At the LAK on r²SCAN geometries level, an O atom (bonded to 1 In and 3 Ga at 1.90 to 2.26 Å) in amorphous In-Ga-O with In:Ga = 1:5 (quenched structure 7, no defects) (remark: such values missed their lab check; a learned potential made the glass; the sign means little, as η is near 1) shows a C_Q(¹⁷O) of -2.41 MHz.